First-principles data

With r2SCAN+rVV10, we obtain for Fr2NiP2 (space group Cmcm) a formation enthalpy of -0.55 eV per atom.

Calculations on monoclinic Pu(SO4)(TeO3) (space group P2_1/c) with r2SCAN+rVV10 yield an average atomic basin volume of plutonium from Bader analysis of 15.2 Å³, an average atomic basin volume of tellurium from Bader analysis of 17.3 Å³, an average atomic basin volume of sulfur from Bader analysis of 3.5 Å³ and an average atomic basin volume of oxygen from Bader analysis of 13.4 Å³.

Calculations on monoclinic RbGd(SO4)2 (space group P2/c) with r2SCAN yield a Js of 0.46 T.

With r2SCAN+U, we obtain for monoclinic Co5V2O8(OH)4 (space group C2/m) an E_hull of 0.0 meV per atom and a ρ of 4.37 g/cc.

Experimentally, KZnBP2O8 (monoclinic) has a density of 2.991 g/cm³ (single crystal, calculated from X-ray cell). Calculations on monoclinic KZnBP2O8 (space group C2/c) with r2SCAN yield a modulus of rigidity of 22.7 GPa, a Young's modulus of 57.7 GPa, a Poisson's ratio σ of 0.27, a ρ of 2.99 g/cc, a bulk modulus under hydrostatic loading of 38.4 GPa and an A^U of 1.4.

Calculations on triclinic C24H16Br4Cu2FeN8 (space group P-1) with r2SCAN+rVV10 yield an electric field gradient Vzz at Cu of 16.0 ×10²¹ V/m², a η of the EFG at Cu of 0.31, a Cu NQCC (absolute value) of 85.2 MHz, a Cu NQR frequency ν_NQR (highest line) of 43.3 MHz, an electric field gradient Vzz at Fe of 3.91 ×10²¹ V/m² and a η of the EFG at Fe of 0.54.

Calculations on tetragonal FrReO4 (space group I4_1/a) with r2SCAN yield an electron effective mass of 2.90 m0.

With r2SCAN+rVV10, we obtain for orthorhombic CuAs4S3Cl (space group Pbcm) a formation enthalpy of -0.28 eV per atom.

Calculations on SbO2 (space group Pna21) with r2SCAN yield an electron effective mass along the a axis of 0.52 m0, an electron effective mass along b of 0.76 m0 and a c-axis electron effective mass of 2.3 m0.

With r2SCAN, we obtain for NiRhGe2 (space group Pmc21) a 3d-projected electron count per Ni site in the occupied bands of 8.9, an occupied Ni 3d band centre relative to EF of -2.26 eV, a 4d-projected electron count per Rh site in the occupied bands of 8.4, an occupied Rh 4d band centre relative to EF of -2.93 eV, a 4s-projected electron count per Ge site in the occupied bands of 1.4 and an occupied Ge 4s band centre relative to EF of -9.05 eV.

Calculations on triclinic PuPS4 (space group P-1) with r2SCAN+rVV10 yield an effective mass of holes at an angle of 22° to [11−1] of 14 m0, an effective mass of holes at an angle of 2° to [1−1−1] of 18 m0 and an effective mass of holes at an angle of 5° to [101] of 21 m0.

With r2SCAN, we obtain for rhombohedral NbNi4Zn3 (space group R-3m) a shortest Ni–Zn bond length of 2.45 Å and a shortest Nb–Ni bond length of 2.49 Å.